Simulation summary

Q: What does r2SCAN meta-GGA give for MgZnSi2P4 (C2)?
A: The formation energy per atom is -0.45 eV/atom.

Q: What does r2SCAN meta-GGA give for SrCaFe₂O₆ (R32, #155)?
A: The formation energy per atom is -2.26 eV/atom.